Computed values

DFT-r2SCAN gives Re2Mo3C in P4_132 an absorption cross section per particle volume (C_abs/V) for a small sphere immersed in water, 400 to 700 nm of 9.8 μm²/μm³ and an absorption cross section per particle volume (C_abs/V) for a small sphere immersed in water, 700 to 1350 nm of 3.0 μm²/μm³.
DFT-r2SCAN predicts that InPd2BaSi in P4/nmm has an absorption cross section per particle volume (C_abs/V) for a small sphere immersed in water, 400 to 700 nm of 31 μm²/μm³ and an absorption cross section per particle volume (C_abs/V) for a small sphere immersed in water, 700 to 1350 nm of 5.4 μm²/μm³.
DFT-r2SCAN predicts that Rh5TiZr2 in Pbam has an absorption cross section per particle volume (C_abs/V) for a small sphere immersed in water, 400 to 700 nm of 9.7 μm²/μm³ and an absorption cross section per particle volume (C_abs/V) for a small sphere immersed in water, 700 to 1350 nm of 4.2 μm²/μm³.
DFT-r2SCAN predicts that ScZrAl2 in Pmmm has an absorption cross section per particle volume (C_abs/V) for a small sphere immersed in water, 400 to 700 nm of 16 μm²/μm³ and an absorption cross section per particle volume (C_abs/V) for a small sphere immersed in water, 700 to 1350 nm of 6.3 μm²/μm³.
DFT-r2SCAN predicts that Sr3Ga2Sn3 in Cmcm has an absorption cross section per particle volume (C_abs/V) for a small sphere immersed in water, 400 to 700 nm of 12 μm²/μm³ and an absorption cross section per particle volume (C_abs/V) for a small sphere immersed in water, 700 to 1350 nm of 5.5 μm²/μm³.
DFT-r2SCAN predicts that Cu3GaGe in Pmmn has an absorption cross section per particle volume (C_abs/V) for a small sphere immersed in water, 400 to 700 nm of 15 μm²/μm³ and an absorption cross section per particle volume (C_abs/V) for a small sphere immersed in water, 700 to 1350 nm of 2.9 μm²/μm³.
DFT-r2SCAN predicts that Nb12PtAl3 in Pmmm has an absorption cross section per particle volume (C_abs/V) for a small sphere immersed in water, 400 to 700 nm of 11 μm²/μm³ and an absorption cross section per particle volume (C_abs/V) for a small sphere immersed in water, 700 to 1350 nm of 3.6 μm²/μm³.
DFT-r2SCAN predicts that Pd6Sr2Sb in C2/m has an absorption cross section per particle volume (C_abs/V) for a small sphere immersed in water, 400 to 700 nm of 22 μm²/μm³ and an absorption cross section per particle volume (C_abs/V) for a small sphere immersed in water, 700 to 1350 nm of 6.6 μm²/μm³.
DFT-r2SCAN gives Ni6NbMg in P4/mmm an absorption cross section per particle volume (C_abs/V) for a small sphere immersed in water, 400 to 700 nm of 10 μm²/μm³ and an absorption cross section per particle volume (C_abs/V) for a small sphere immersed in water, 700 to 1350 nm of 2.4 μm²/μm³.
DFT-r2SCAN predicts that AuIrZr2 in P4/mmm has an absorption cross section per particle volume (C_abs/V) for a small sphere immersed in water, 400 to 700 nm of 20 μm²/μm³ and an absorption cross section per particle volume (C_abs/V) for a small sphere immersed in water, 700 to 1350 nm of 4.1 μm²/μm³.
DFT-r2SCAN gives Zr3PdIn4 in P4/mmm an absorption cross section per particle volume (C_abs/V) for a small sphere immersed in water, 400 to 700 nm of 15 μm²/μm³ and an absorption cross section per particle volume (C_abs/V) for a small sphere immersed in water, 700 to 1350 nm of 6.8 μm²/μm³.
DFT-r2SCAN gives CrCoIr6 in P-6m2 an absorption cross section per particle volume (C_abs/V) for a small sphere immersed in water, 400 to 700 nm of 7.3 μm²/μm³ and an absorption cross section per particle volume (C_abs/V) for a small sphere immersed in water, 700 to 1350 nm of 3.1 μm²/μm³.
DFT-r2SCAN predicts that Ga7Sc in Fm-3m has an absorption cross section per particle volume (C_abs/V) for a small sphere immersed in water, 400 to 700 nm of 6.3 μm²/μm³ and an absorption cross section per particle volume (C_abs/V) for a small sphere immersed in water, 700 to 1350 nm of 1.3 μm²/μm³.
DFT-r2SCAN gives Ti5H6 in Immm an absorption cross section per particle volume (C_abs/V) for a small sphere immersed in water, 400 to 700 nm of 15 μm²/μm³ and an absorption cross section per particle volume (C_abs/V) for a small sphere immersed in water, 700 to 1350 nm of 6.0 μm²/μm³.
DFT-r2SCAN gives Zn6Ca2Si3 in P-62m an absorption cross section per particle volume (C_abs/V) for a small sphere immersed in water, 400 to 700 nm of 7.5 μm²/μm³ and an absorption cross section per particle volume (C_abs/V) for a small sphere immersed in water, 700 to 1350 nm of 4.8 μm²/μm³.
r2SCAN+rVV10 predicts that Ba5SrAs4 in Immm has an absorption cross section per particle volume (C_abs/V) for a small sphere immersed in water, 400 to 700 nm of 11 μm²/μm³ and an absorption cross section per particle volume (C_abs/V) for a small sphere immersed in water, 700 to 1350 nm of 1.4 μm²/μm³.
DFT-r2SCAN gives Sn4ZnCu3Ca2 in P-4m2 an absorption cross section per particle volume (C_abs/V) for a small sphere immersed in water, 400 to 700 nm of 15 μm²/μm³ and an absorption cross section per particle volume (C_abs/V) for a small sphere immersed in water, 700 to 1350 nm of 8.2 μm²/μm³.
DFT-r2SCAN gives Zr2Se in P4/nmm an absorption cross section per particle volume (C_abs/V) for a small sphere immersed in water, 400 to 700 nm of 16 μm²/μm³ and an absorption cross section per particle volume (C_abs/V) for a small sphere immersed in water, 700 to 1350 nm of 5.5 μm²/μm³.
DFT-r2SCAN gives InAg2PdMg4 in R-3m an absorption cross section per particle volume (C_abs/V) for a small sphere immersed in water, 400 to 700 nm of 12 μm²/μm³ and an absorption cross section per particle volume (C_abs/V) for a small sphere immersed in water, 700 to 1350 nm of 3.6 μm²/μm³.
DFT-r2SCAN predicts that Co13Nd3B2 in P6/mmm has an absorption cross section per particle volume (C_abs/V) for a small sphere immersed in water, 400 to 700 nm of 15 μm²/μm³ and an absorption cross section per particle volume (C_abs/V) for a small sphere immersed in water, 700 to 1350 nm of 4.2 μm²/μm³.
r2SCAN+rVV10 gives Ba7Sb3O2 in I4/mmm an absorption cross section per particle volume (C_abs/V) for a small sphere immersed in water, 400 to 700 nm of 9.9 μm²/μm³ and an absorption cross section per particle volume (C_abs/V) for a small sphere immersed in water, 700 to 1350 nm of 4.8 μm²/μm³.
DFT-r2SCAN predicts that AuPtPd in P3m1 has an absorption cross section per particle volume (C_abs/V) for a small sphere immersed in water, 400 to 700 nm of 17 μm²/μm³ and an absorption cross section per particle volume (C_abs/V) for a small sphere immersed in water, 700 to 1350 nm of 3.1 μm²/μm³.
DFT-r2SCAN predicts that AlNi4La2Ge3 in P-4m2 has an absorption cross section per particle volume (C_abs/V) for a small sphere immersed in water, 400 to 700 nm of 20 μm²/μm³ and an absorption cross section per particle volume (C_abs/V) for a small sphere immersed in water, 700 to 1350 nm of 7.7 μm²/μm³.
DFT-r2SCAN predicts that Mo5W in Cmmm has an absorption cross section per particle volume (C_abs/V) for a small sphere immersed in water, 400 to 700 nm of 9.0 μm²/μm³ and an absorption cross section per particle volume (C_abs/V) for a small sphere immersed in water, 700 to 1350 nm of 4.7 μm²/μm³.